Computed values

Compound  Space group  Functional  B_0 [GPa]
Janus SnSeS  -  r²SCAN+rVV10  34
Ba2ScMoO6  I4/mmm  r²SCAN+U  158
La6RhIr2Pt  R3  r2SCAN  49
(C4H6O2N2)(C2H2O4)·2H2O  P-1  r²SCAN+rVV10  21
CrFe2Ni  I-4m2  r2SCAN  155
Ta2CrB2  P4/mbm  r2SCAN  296
Ba2Bi  I4/mmm  r²SCAN+rVV10  25
Zr4RhZn3  P4/mmm  r2SCAN  126